Simulation summary

Within rev-vdW-DF2, CHOH/Mo(321) with 1.2 preadsorbed C6H5C2H5 per nm² (1.67 nm² cell, PhEt: ethylbenzene) (remark: this method missed its lab check on clean surfaces; the clean surface's cell may differ in width) is found to have an adsorption energy relative to that on the clean surface (positive = destabilized) of -0.03 eV.
N2H4 adsorbed on Ru(0001) precovered with 3.1 Me-amd per nm² (1.59 nm² cell, Me-amd: N,N'-dimethylacetamidinate) was studied in r2SCAN+rVV10//rev-vdW-DF2 (remark: the same calculation in rev-vdW-DF2 missed its lab check on clean surfaces; the clean surface's cell may differ in width), where its adsorption energy relative to that on the clean surface (positive = destabilized) equals 1.04 eV.
Within RPBE//rev-vdW-DF2, adsorbed CH3CH2I on Ir(111) (cyclopentadienyl precoverage 1.9 nm⁻²) (cell cross-section 1.61 nm^2) (remark: the same calculation in rev-vdW-DF2 missed its lab check on clean surfaces; the layer has a lower arrangement that the search missed; the clean surface's cell may differ in width) is found to have an adsorption energy relative to that on the clean surface (positive = destabilized) of 0.32 eV.